(100) HfF4, reaction Hf* + 4 F* + 4 HI(g) → Hf vacancy + HfI4(g) + 4 HF(g) at a top Hf atom (originally bonded to 6 F), periodic surface cell, 1.52 nm² in area
functional: rev-vdW-DF2//r2SCAN+rVV10
remark: r2SCAN+rVV10 missed its lab check on which materials etch
net reaction energy per atom removed: 4.12 eV